bare Ru(0001), full inhibitor layer of acetone (bound by acetone → C3H5O* + ½ H2), 1.57 nm² cell, 4.4 molecules per nm²; r2SCAN+rVV10; mean length of the C-Ru bonds to the surface: 2.29 Å; mean length of the O-Ru bonds to the surface: 2.17 Å; mean Bader charge of a molecule's largest adsorbed fragment: -0.56 e; change in the cell's dipole moment from the uninhibited surface (positive if its positive end points outward): 1.66 e Å